DFT results

amorphous In-Ga oxide (In:Ga = 2:1), H atom (neighbours In at 1.74 Å (which has 5 O); nearest O at 2.53 and 2.55 Å) at interstitial H (charge -1; as H on metal; nearest metals In at 1.7 Å, In at 2.7 Å, In at 2.9 Å, In at 3.3 Å and In at 3.4 Å) by LAK on r2SCAN geometries (remark: such values missed their lab check, which had only other elements; a learned potential made the glass; usually not the lowest form at this charge; includes a lasting rearrangement of the glass) → nuclear quadrupole coupling constant C_Q of ²H 0.064 MHz, quadrupolar asymmetry parameter η$_{Q}$ 0.02